{"formula": "β-Si3N4(0001) with 6.0 OH and 6.0 NH per nm²", "case": "etch step (*N)2(*NH)Si(OH) + H2O(g) + H2O(g) → (*N)(*NH)Si(OH)2 + *NH + H2O(g) (H2O breaking the Si-N back bond (to *N), with a second H2O as the proton's relay), 1.50 nm² cell", "xc": "r²SCAN+rVV10", "remark": "not checked against measurements; a better way to the gas may need less; the surface is metastable, as it has a lower form", "desorption energy of the gaseous product [eV]": 0.47}
{"formula": "N on C's site with added H near the interface of nitrided SiO2 on the polar faces of 4H-SiC", "case": "interface 1 of nitrided SiO2 on Si-face 4H-SiC (0001), 3.8 Å into the 4H-SiC", "xc": "TASK", "remark": "one site in one model; a metastable level in HSE06; its depth differs with its charge; the same calculation in HSE06 missed its lab check", "transition level above valence band of 4H-SiC (+2/+1) [eV]": 1.83, "transition level above valence band of 4H-SiC (+1/0) [eV]": 0.34}
{"formula": "dissociation of adsorbed Si3H8 into SiH3SiHSiH3* and H* on Si-terminated NbSi2(10-12) bearing 7.8 CH3 per nm²", "case": "in-plane cell area 1.53 nm²", "xc": "RPBE//rev-vdW-DF2", "remark": "the barrier may be too high, as the path starts above the reactants' lowest state; the surface itself rearranges; the layer rearranges into a higher form than its reference, and a lower one may exist; may include a further rebuilding of the surface", "energy of the transition state relative to the gas-phase reactant [eV]": 2.52}
{"formula": "surface reaction CH3N(CH3)CH2C(CH2)O_ads → CH3N(CH3)CHC(CH2)O_ads + H_ads on NiSi(010) terminated by both Ni and Si atoms (axis convention b < a < c)", "xc": "rev-vdW-DF2", "C-H distance in the transition state (breaking bond) [Å]": 1.60, "magnitude of the transition state's imaginary frequency (rigid slab) [cm-1]": 515, "net Bader charge on the adsorbate in the transition state [e]": -1.03, "zero-point correction to the forward barrier [eV]": -0.20}
{"formula": "2H-aluminium nitride", "case": "Be-B pair (Be_Al–B_Al), ground-state configuration in each charge state", "xc": "DD-r²SCAN", "remark": "not checked against measurements", "relaxation volume (charge 0) [Å³]": -11.0, "slope of the formation energy with tensile biaxial strain in the (001) plane (charge 0) [meV/%]": 205, "slope of the formation energy with tensile strain under uniaxial stress along [100] (charge 0, minimum over orientations) [meV/%]": 35, "slope of the formation energy with tensile strain under uniaxial stress along [100] (charge 0, maximum over orientations) [meV/%]": 107}
{"formula": "the second transition state in the aqueous cleavage of the Si-Si bond of SiF3-SiH2OH (a cluster model of silicon) by F⁻", "case": "3 further explicit waters, etchant at 1 mol/L, associative path; at this point: Si-O forms, Si-Si breaks and H transfer", "xc": "B3LYP-D4/C-PCM", "Si-Si distance (bond to the leaving group) [Å]": 3.214, "magnitude of the imaginary frequency [cm-1]": 106, "Si-O distance (forming bond) [Å]": 1.719, "angle between the forming bond and the bond to the leaving group [degrees]": 75}
{"formula": "one F atom replacing one O atom in amorphous In-Ga-Zn oxide (In:Ga:Zn atomic ratio 3:2:1)", "case": "4-fold O site, pre-defect distances 1.98/2.11 Å to Ga and 2.12/2.19 Å to In", "xc": "HSE06 (relaxed in HSE06)", "remark": "a learned potential made the glass; not checked against measurements; one site in one model", "Fermi level, counted upwards from the conduction band minimum, at which the ion takes two electrons and parts into a neutral O vacancy and a distant ion (charge +1) [eV]": 0.54}
{"formula": "added hydrogen atom in amorphous TaC", "case": "single cell, highest saddle of the easiest percolating path, neighbours C 1.44, Ta 1.86, Ta 1.88 Å, no ZPE", "xc": "DFT-r2SCAN", "remark": "not checked against measurements; for H in metallic glasses such barriers are mostly above the measured ones; a learned potential made the glass", "activation energy of permeation (per atom, from H2 gas) [eV]": 1.31}